[r2SCAN+rVV10//rev-vdW-DF2] surface reaction HCO* → CH* + O* on the Si-terminated MnP-type RhSi(011) surface (axes b < a < c) (remark: the same calculation in rev-vdW-DF2 missed its lab check): barrier height from the adsorbed reactant to the transition state = 1.25 eV